formula, space group, functional, result
Zr4Cr2Ge5, Ibam, r2SCAN, partial DOS of Zr 4d states at E_F per eV and Zr atom 0.69; partial DOS of Cr 3d states at E_F per eV and Cr atom 0.67; partial DOS of Ge 4s states at E_F per eV and Ge atom 0.019; partial DOS of Ge 4p states at E_F per eV and Ge atom 0.18
orthorhombic Zr2CuC, Cmcm, r2SCAN, partial DOS of Zr 4d states at E_F per eV and Zr atom 0.85; partial DOS of Cu 3d states at E_F per eV and Cu atom 0.098; partial DOS of C 2p states at E_F per eV and C atom 0.13
rhombohedral Zr3Au2Zn7, R-3m, r2SCAN, partial DOS of Zr 4d states at E_F per eV and Zr atom 1.25; partial DOS of Au 5d states at E_F per eV and Au atom 0.086; partial DOS of Zn 3d states at E_F per eV and Zn atom 0.014
rock-salt TmSb, -, r2SCAN+rVV10, partial DOS of Tm 5d states at E_F per eV and Tm atom 0.13; partial DOS of Sb 5s states at E_F per eV and Sb atom 0.00; partial DOS of Sb 5p states at E_F per eV and Sb atom 0.086
NdNi4Si, Cmmm, r2SCAN, partial DOS of Nd 5d states at E_F per eV and Nd atom 0.52; partial DOS of Ni 3d states at E_F per eV and Ni atom 0.57; partial DOS of Si 3p states at E_F per eV and Si atom 0.38
orthorhombic NiRh2S2, Ibam, r2SCAN, partial DOS of Ni 3d states at E_F per eV and Ni atom 0.26; partial DOS of Rh 4d states at E_F per eV and Rh atom 0.29; partial DOS of S 3p states at E_F per eV and S atom 0.13
tetragonal Sr2Rh4ZnSn3, P-4m2, r2SCAN, partial DOS of Sr 4d states at E_F per eV and Sr atom 0.36; partial DOS of Rh 4d states at E_F per eV and Rh atom 0.43; partial DOS of Zn 3d states at E_F per eV and Zn atom 0.010; partial DOS of Sn 5s states at E_F per eV and Sn atom 0.051; partial DOS of Sn 5p states at E_F per eV and Sn atom 0.42
rhombohedral ordered In0.4Ga0.6, R-3m, r2SCAN, partial DOS of In 5s states at E_F per eV and In atom 0.10; partial DOS of In 5p states at E_F per eV and In atom 0.23; partial DOS of Ga 4s states at E_F per eV and Ga atom 0.079; partial DOS of Ga 4p states at E_F per eV and Ga atom 0.27